Simulation summary

Formula  Symmetry  System  Method  Remark  Maximum zone-center phonon frequency (no LO-TO splitting) [cm⁻¹]
tetragonal Ba-Pt-Cu compound BaPt2Cu2  I4/mmm, #139  -  SevenNet-0 (machine-learned potential)  without LO-TO splitting  175
cubic gallium niobium oxide (GaNbO4)  F-43m, #216  +0.75% uniaxial strain along [110]  r²SCAN  without LO-TO splitting  1029
monoclinic Sr-Pd-Sn compound Sr2PdSn3  Cm, #8  -  HSE  without LO-TO splitting  149
orthorhombic Mo-Pt compound MoPt2  Immm, #71  -0.8% biaxial strain in the (100) plane  MEAM (force field)  without LO-TO splitting  227
tetragonal lanthanum copper silicide (LaCuSi3)  I4mm, #107  -  PET-MAD-S 1.6 (machine-learned potential)  without LO-TO splitting  344
tetragonal yttrium cobalt germanide (YCo2Ge2)  I4/mmm, #139  +3% biaxial strain in the (001) plane  AM05  without LO-TO splitting  291
FeIrRhGe  F-43m  -  HSE  doubtful: the cells may be in different spin or electronic states, so their differences needn't come from the stated change; without LO-TO splitting  242
tetragonal Nb-Cr-Mo compound Nb3CrMo4  P4/mmm, #123  -  HSE  without LO-TO splitting  330
η-AuSn4  Ccce  -  HSE  without LO-TO splitting  142
tetragonal AgB2CuS4  I-4, #82  -1.2% biaxial strain in the (100) plane  GGA-PBEsol  without LO-TO splitting  663
tetragonal Sc-Pt-Cu compound ScPt6Cu  P4/mmm, #123  -  PET-OMat-S (machine-learned potential)  without LO-TO splitting  234
Bi2Ti4O11  C2/m  +0.5% uniaxial strain along [010]  HSE  without LO-TO splitting  917